{"formula": "Ru(0001) (clean surface)", "case": "reaction Hf(NMe2)4 → C8H23HfN4* + H* (by C-H scission; Hf(NMe2)4 = tetrakis(dimethylamido)hafnium) at a full inhibitor layer of isopropanol (bound by iPrOH → C3H7O* + ½ H2; 3.8 per nm²), simulation cell cross-section 1.57 nm²", "xc": "rev-vdW-DF2//r2SCAN+rVV10", "remark": "not checked against measurements; an unconfirmed saddle; the inhibitors move aside, over an unknown barrier", "transition-state energy (relative to the separated reactants) [eV]": 0.79, "activation barrier (from the adsorbed state) [eV]": 1.30, "shift of the transition-state energy by the inhibitor (inhibited less uninhibited surface, each at its best site) [eV]": 3.63}